Simulation summary

Task: estimate the r2SCAN result for Cr_Si at the extrinsic Frank partial in elemental silicon (Si) (Fd3̄m) (Burgers vector 1/3⟨111⟩, line along ⟨110⟩, fault plane (111), core structure: 5/7 ring, with every atom fourfold, one defect per 15.4 Å of line).
Answer: distance from Cr to its nearest atom (in the bulk, charge 0) 2.41 Å, Löwdin charge of Cr (in the bulk, charge 0) 0.72 e, Hirshfeld moment of Cr (in the bulk, charge 0) 2.75 μB and relaxation volume (in the bulk, charge 0) 3.4 Å³